Simulation summary

RPBE//rev-vdW-DF2 gives SiH3OCH3* → CH3O* + SiH3* on Si-terminated TaSi2(10-12) an activation barrier relative to the adsorbed reactant of 0.18 eV and an Ea,app (from the gas-phase reactant) of -0.05 eV.

optB88-vdW//rev-vdW-DF2 gives the elementary step MoO2(NH3)Cl* → MoO2Cl* + NH3* on the Mo/N termination of β-Mo2N(001) (remark: the same calculation in rev-vdW-DF2 missed its lab check; DFT didn't follow the whole path) an activation barrier relative to the adsorbed reactant of 0.16 eV.

r2SCAN+rVV10//rev-vdW-DF2 predicts that the reaction Rh(acac)(CO)2* → Rh(CH3C(O)CHC(CH2)O)(CO)2* + H* on Rh(111) precovered with 5.7 NH per nm² (1.57 nm² cell, acac: acetylacetonate) (remark: the same calculation in rev-vdW-DF2 missed its lab check on clean surfaces' barriers; the barrier may be too high, as the path starts above the reactants' lowest state; the slab's lower magnetic state isn't used) has an activation barrier relative to the adsorbed reactant of 0.53 eV, an Ea,app (from the gas-phase reactant) of -2.41 eV and a TS energy shift, covered minus clean surface, gas-referenced of 1.21 eV.

optB88-vdW//rev-vdW-DF2 gives the surface reaction Ti(NH3)I_ads → Ti(NH3)_ads + I_ads on TiN(100), N/Ti termination (remark: the same calculation in rev-vdW-DF2 missed its lab check; the top lies below the separated reactants or products) an activation barrier relative to the adsorbed reactant of 0.60 eV.

r2SCAN+rVV10//rev-vdW-DF2 predicts that WHCl4(ads) → WCl4(ads) + H(ads) on the W(110) surface (remark: the same calculation in rev-vdW-DF2 missed its lab check) has an activation barrier relative to the adsorbed reactant of 0.39 eV.

RPBE//rev-vdW-DF2 predicts that the reaction Rh(Me-amd)(CO)2* → Rh(CH3NC(CH2)NCH3)(CO)2* + H* on Si-terminated MnP-type RhSi(011) (axes b < a < c) (Me-amd: N,N'-dimethylacetamidinate) has an activation barrier relative to the adsorbed reactant of 1.45 eV and an Ea,app (from the gas-phase reactant) of -0.18 eV.

r2SCAN+rVV10//rev-vdW-DF2 predicts that H atom transfer from adsorbed SiH3CH3 to the Si-terminated C54-TiSi2(111) surface, leaving SiH2CH3* (remark: the same calculation in rev-vdW-DF2 missed its lab check; only an estimate, as no saddle converged) has an activation barrier relative to the adsorbed reactant of 0.01 eV and an Ea,app (from the gas-phase reactant) of -0.45 eV.

RPBE//rev-vdW-DF2 predicts that the reaction C2H2* → CHC* + H* on Mo(110) has an activation barrier relative to the adsorbed reactant of 1.12 eV and an Ea,app (from the gas-phase reactant) of -2.30 eV.

optB88-vdW//rev-vdW-DF2 predicts that CH3NH2(ads) → CH2NH2(ads) + H(ads) on the Ru(0001) surface (remark: the same calculation in rev-vdW-DF2 missed its lab check) has an activation barrier relative to the adsorbed reactant of 0.82 eV and an Ea,app (from the gas-phase reactant) of -0.56 eV.

r2SCAN+rVV10//rev-vdW-DF2 gives the reaction Ru(CO)2* → Ru(CO)* + CO* on Ru/Si-terminated CsCl-type RuSi(110) (remark: the same calculation in rev-vdW-DF2 missed its lab check) an activation barrier relative to the adsorbed reactant of 0.71 eV.

optB88-vdW//rev-vdW-DF2 predicts that the reaction ring-C6* → chain-C6* on Al/Rh-terminated RhAl(110) (chain-C6: a chain of bare carbon atoms, ring-C6: a ring of bare carbon atoms) (remark: the same calculation in rev-vdW-DF2 missed its lab check) has an activation barrier relative to the adsorbed reactant of 0.49 eV.

optB88-vdW//rev-vdW-DF2 gives the reaction SiClF* → SiCl* + F* on Si-terminated NiSi2(111) (remark: the same calculation in rev-vdW-DF2 missed its lab check) an activation barrier relative to the adsorbed reactant of 0.68 eV.

optB88-vdW//rev-vdW-DF2 predicts that the reaction Ta(CH3)2Cl* → Ta(CH3)2* + Cl* on Al-terminated Al3Ta(110) (remark: the same calculation in rev-vdW-DF2 missed its lab check) has an activation barrier relative to the adsorbed reactant of 0.51 eV.

rev-vdW-DF2 predicts that the reaction Co(iPr-dad)* → Co* + iPr-dad* on Co/Si-terminated CoSi(100) (iPr-dad: 1,4-diisopropyl-1,4-diazabutadiene) (remark: this method missed its lab check; the barrier may be too low, as DFT didn't follow the whole path; a much lower path may exist) has an activation barrier relative to the adsorbed reactant of 1.78 eV.

RPBE//rev-vdW-DF2 gives the reaction Al(iPr-amd)* → Al* + iPr-amd* on Al/Ni-terminated NiAl(110) (iPr-amd: N,N'-diisopropylacetamidinate) an activation barrier relative to the adsorbed reactant of 3.01 eV.

rev-vdW-DF2 predicts that the dissociation of adsorbed cyclo[C(CH2CH3)(SiCl3)CHCHCHCH] into adsorbed EtCp and SiCl3 on the Ni/Si-terminated (111) surface of NiSi (remark: this method missed its lab check; a lower path, on which other bonds change too, may exist) has an activation barrier relative to the adsorbed reactant of 1.82 eV and an Ea,app (from the gas-phase reactant) of 0.04 eV.

r2SCAN+rVV10//rev-vdW-DF2 predicts that the reaction Ir(C2H4)(acac)* → Ir(C2H4)* + acac* on Ir(211) (acac: acetylacetonate) (remark: the same calculation in rev-vdW-DF2 missed its lab check) has an activation barrier relative to the adsorbed reactant of 0.46 eV.

rev-vdW-DF2 predicts that CH3NCCH* → CH3N* + CHC* on Al-terminated RuAl(100) (remark: this method missed its lab check) has an activation barrier relative to the adsorbed reactant of 1.19 eV.

r2SCAN+rVV10//rev-vdW-DF2 gives Cu–F bond scission of CuF* to Cu* + F* over Cu(111) (remark: the same calculation in rev-vdW-DF2 missed its lab check) an activation barrier relative to the adsorbed reactant of 0.17 eV and an Ea,app (from the gas-phase reactant) of -2.75 eV.

RPBE//rev-vdW-DF2 gives Cl atom transfer from adsorbed MoOCl to the Si-terminated (112) surface of tetragonal MoSi2, leaving MoO* an activation barrier relative to the adsorbed reactant of 0.74 eV.

optB88-vdW//rev-vdW-DF2 gives scission of CH3C(CH)CH3* into CH3C(C)CH3* and H* on γ-TiAl(110) terminated by Al (remark: the same calculation in rev-vdW-DF2 missed its lab check) an activation barrier relative to the adsorbed reactant of 0.39 eV.

r2SCAN+rVV10//rev-vdW-DF2 predicts that the reaction Ta(N(CH3)2)5(NH2)* → Ta(N(CH3)2)5* + NH2* on N-terminated ε-TaN(10-11) (remark: the same calculation in rev-vdW-DF2 missed its lab check) has an activation barrier relative to the adsorbed reactant of 0.79 eV.

optB88-vdW//rev-vdW-DF2 predicts that CH3N(CH3)CH2C(CH3)O* -> CH3N(CH3)CH2C(CH2)O* + H* on δ-Ni2Si(100) with Ni termination, in the b < a < c setting (remark: the same calculation in rev-vdW-DF2 missed its lab check) has an activation barrier relative to the adsorbed reactant of 0.53 eV and an Ea,app (from the gas-phase reactant) of -1.52 eV.

optB88-vdW//rev-vdW-DF2 predicts that the reaction CH3CHCHC* → CH2CHCHC* + H* on Si-terminated ZrSi2(021) (axes c < a < b) (remark: the same calculation in rev-vdW-DF2 missed its lab check) has an activation barrier relative to the adsorbed reactant of 1.40 eV.